Simulation summary

Crystal; Case; Functional; Remark; Result
low-density a-InGaZnO4 model with ρ = 5.53 g·cm⁻³; "Ga atom (neighbours O at 1.82, 1.84, 1.85 and 1.99 Å; nearest metal Zn at 3.13 Å; 2.27 Å from the defect) at an O vacancy (charge +2; the missing O was bonded to 1 Ga and 2 Zn; nearest metals Zn at 2.2 Å, Ga at 2.3 Å, Zn at 2.5 Å, Zn at 3.1 Å and Ga at 3.7 Å)"; HSE06 on r²SCAN geometries; "such values missed their lab check; a learned potential made the glass"; "quadrupole coupling C_Q of ⁷¹Ga 30.6 MHz; field-gradient asymmetry η 0.49"
H_i in a-Ga-Zn-O (Ga:Zn = 5:1); sample #4, 174 atoms; HSE06 (relaxed in HSE06); "a learned potential made the glass; not checked against measurements; the RPA puts such levels lower in energy"; "transition level below conduction band (+1/-1, between each charge's most stable site, counting only the hydride at -1) -0.33 eV; transition level below conduction band (+1/-1, between each charge's most stable site) -0.30 eV"
polar o-phase (Pca21) Hf0.5Zr0.5O2 (001) film with 6 layers of metal ions and vacuum on both sides; polar axis c, Hf and Zr in alternate planes, 1×2 cell, with 2 × (OH⁻ added on the positive face and H⁺ added on the negative face), doped with 1 La for Hf and 1 interstitial H per 53 Å² cell, dopants in the middle layers; r²SCAN on r²SCAN+rVV10 geometries; "not checked against measurements; includes a lasting rearrangement of the host; sensitive to the arrangement of H; its sign can depend on which middle layer the dopants took"; change on doping in the vacuum-level step (polarization's positive face minus polarization's negative face) -0.99 eV
one potassium atom on free-standing monolayer 1H-WS2 with one tungsten vacancy; transition state for permeation through the layer; r²SCAN+rVV10; -; "distance from the sheet's mid-plane 1.61 Å; Bader charge of K 0.76 e; Hirshfeld moment of K 0.01 μB; net spin moment 1 μB; shortest K-S distance 2.59 Å; shortest K-W distance 3.69 Å"